## SnCrO5 (#6)
DFT-PBEsol results
mean distance d_avg of the 6 nearest atoms from the Cr site: 1.849 Å

## Nb4CrN5 (#12)
DFT-PBE results
mean distance d_avg of the 6 nearest atoms from the Cr site: 2.112 Å